{"formula": "H interstitial near the interface of SiO₂ and Si₀.₅Ge₀.₅(001) strained to Si", "case": "Si₀.₅Ge₀.₅, 4.0 Å from interface 2, bonding to Si: 2 at charge +1, 1 at charge -1", "xc": "TASK", "remark": "one site in one model; a metastable level in HSE06; the same calculation in HSE06 missed its lab check", "(0/-1) charge transition level above the VBM of Si₀.₅Ge₀.₅ [eV]": 0.10}